Simulation summary

## RuMnCsO$_6$ (P$\bar{3}$1m, trigonal)
r2SCAN results
average DOS within approximately ±0.4 eV of the Fermi level: 0.384 states/eV per atom
electron spin polarization in an energy window around E$_F$: 26.04 %
maximum site-projected spin moment: 2.157 μ_B

## ZnHg$_2$Pb$_2$Se$_5$ (I$\bar{4}$m2, tetragonal), on the lattice of Cd2Hg2ZnSe5
HSE06 results
calculated band gap E$_g$: 1.21 eV

## θ-CuAl$_2$ (I4/mcm, tetragonal), -1.5% uniaxial strain along [100]
EAM (force field) results
energy difference ΔE with respect to the unstrained lattice: 1.627 meV atom⁻¹
σ (uniaxial, tension positive): -2.364 GPa

## Nb3MoSe2Te6 (P3m1), -0.5% uniaxial strain along [1-100]
r2SCAN+rVV10 results
mean atomic volume: 25.5 Å^3/atom